Calculated properties

When the phosphorus-containing Σ = 5 (001) twist boundary in face-centred cubic Cu (solute coverage 1.56 atoms/nm²) is calculated with r²SCAN (remark: this method missed its lab check), the impurity segregation energy at its preferred segregation site, relative to its preferred site in bulk copper (negative if bound) is -0.50 eV.